Computed values

formula & symmetry & system & functional & remark & result \\
\hline
PbGe3Se4 & Pm & - & HSE & doubtful: it includes the strain energy of another functional's geometry & mixing enthalpy with respect to R$\bar{3}$m GeSe and R$\bar{3}$m PbSe 26.88 meV per atom \\
palladium(II) selenide (PdSe) & P4$_2$/mmc & (101) surface plane, 9.5 Å thick film & r2SCAN+SOC & - & ionization energy 5.3 eV \\
AgAlSTe & I2$_1$2$_1$2$_1$ & - & GGA-PBEsol & - & hole effective mass m$_h$* harmonically averaged over directions 0.475 m₀; highest zone-center phonon frequency of the computed cell 403.6 cm^-1 \\
NaAgC$_2$ & P4/mmm & - & HLE17 & - & calculated maximum gap around the Fermi energy 2.406 eV; calculated E$_{LUMO}$ − E$_{HOMO}$ 2.406 eV \\